| Crystal | Case | Method | Remark | Ionisation energy from the bulk band edge (face with the higher vacuum level) [eV] | Ionization energy from the bulk VBM at the surface with the lower vacuum level [eV] |
|---|---|---|---|---|---|
| unsupported (001) nanosheet comprising 2 cationic layers of t-Hf0.5Zr0.5O2 (P42/nmc) | indexing cell: 3.6 × 3.6 × 5.2 Å, cation order: alternating Hf/Zr planes, H2O coverage: 2 per 26 Å² cell on each face | HSE06 on r2SCAN+rVV10 geometries | this method missed its lab check; it may have no barrier to the lower form; sensitive to the arrangement of H; only metastable; the k-mesh can miss a band edge | 6.66 | 6.14 |